With HSE06 on r2SCAN geometries, we obtain for a Ga atom (bonded to 4 O; 3.93 Å from the defect) at interstitial H (charge +1; as a hydroxyl; nearest metals Zn at 2.4 Å, Ga at 2.6 Å, Ga at 2.6 Å, In at 3.1 Å and Zn at 3.2 Å) in amorphous InGaZnO4 of low density (5.53 g/cm³) (remark: such values missed their lab check; a learned potential made the glass) a quadrupole coupling C_Q of ⁷¹Ga of -16.6 MHz.

Calculations on one Cl2 molecule in amorphous SiO2 with r2SCAN+rVV10 (remark: not checked against measurements; a learned potential made the glass) yield a barrier to permeation (highest point of the easiest path through the glass, relative to the free gas, median over 5 cells) of 1.21 eV, a barrier to permeation with zero-point energy (highest point of the easiest path through the glass, relative to the free gas, median over 5 cells) of 1.25 eV, a barrier to diffusion (highest point of the easiest path through the glass, relative to the lowest site, median over 5 cells) of 1.83 eV and a barrier to diffusion with zero-point energy (highest point of the easiest path through the glass, relative to the lowest site, median over 5 cells) of 1.84 eV.